SrCaHf2O6 in Imm2, In substituting for Hf, 1 in 6
functional: hybrid DFT (HSE06)
calculated largest gap near E_F: 5.364 eV
calculated HOMO-LUMO gap: 0.000 eV
total spin moment per cell: 1 Bohr magnetons
largest atomic spin magnetic moment: 0.222 Bohr magnetons

GeSi2 in Amm2
functional: HISS
calculated largest gap near E_F: 1.120 eV
calculated HOMO-LUMO gap: 1.120 eV